Formula & Case & Functional & Shortest Pt-Pt distance in the cluster [Å] & d$_{min}$(N_surf) [Å] & q$_B$(cluster) [e] & m$_s$ of the cluster (Hirshfeld, net) [μ_B] & Adhesion energy relative to the free cluster frozen in its supported geometry (positive = bound) [eV] \\
\hline
a 3-atom Pt cluster on monolayer h-BN & lowest heaped or upright form & r2SCAN+rVV10 & 2.40 & 2.23 & -0.08 & 0.0 & 2.00 \\